Y2CS (R-3m) by r2SCAN -> stiffness matrix element C11 219 GPa, stiffness matrix element C12 58.2 GPa, stiffness matrix element C13 56.6 GPa, stiffness matrix element C33 210 GPa, stiffness matrix element C44 83.5 GPa, stiffness matrix element C14 12.7 GPa
Sc5As2P2 (Cmce) by r2SCAN -> stiffness matrix element C11 215 GPa, stiffness matrix element C12 51.4 GPa, stiffness matrix element C13 54.8 GPa, stiffness matrix element C22 167 GPa, stiffness matrix element C23 36.9 GPa, stiffness matrix element C33 170 GPa